First-principles data

According to DFT (r2SCAN), zinc orthosilicate-II has an rms thermal displacement of Zn atoms parallel to c at 298 K of 0.087 Å, an rms thermal displacement of Zn atoms normal to the c axis at 298 K of 0.082 Å, an rms thermal displacement of Si atoms parallel to c at 298 K of 0.070 Å, an rms thermal displacement of Si atoms normal to the c axis at 298 K of 0.067 Å, an rms thermal displacement of O atoms parallel to c at 298 K of 0.088 Å and an rms thermal displacement of O atoms normal to the c axis at 298 K of 0.083 Å.
According to r²SCAN+U, NiV(PO4)2 in P21/m, no. 11 has a Ni a-axis RMS displacement at 298 K of 0.072 Å, a √⟨u_b²⟩ of Ni at 298 K of 0.075 Å, an rms thermal displacement of Ni atoms parallel to c at 298 K of 0.070 Å, a V a-axis RMS displacement at 298 K of 0.062 Å, a √⟨u_b²⟩ of V at 298 K of 0.067 Å and an rms thermal displacement of V atoms parallel to c at 298 K of 0.062 Å.
At the r²SCAN+rVV10 level, potassium monophosphide in P212121, no. 19 shows a K a-axis RMS displacement at 298 K of 0.146 Å, a √⟨u_b²⟩ of K at 298 K of 0.186 Å, an rms thermal displacement of K atoms parallel to c at 298 K of 0.155 Å, a P a-axis RMS displacement at 298 K of 0.121 Å, a √⟨u_b²⟩ of P at 298 K of 0.132 Å and an rms thermal displacement of P atoms parallel to c at 298 K of 0.122 Å.
At the DFT (r2SCAN) level, CuMgO2 in I41/amd, no. 141 shows an rms thermal displacement of Cu atoms parallel to c at 298 K of 0.093 Å, an rms thermal displacement of Cu atoms normal to the c axis at 298 K of 0.060 Å, an rms thermal displacement of Mg atoms parallel to c at 298 K of 0.085 Å, an rms thermal displacement of Mg atoms normal to the c axis at 298 K of 0.060 Å and an rms thermal displacement of O atoms parallel to c at 298 K of 0.091 Å.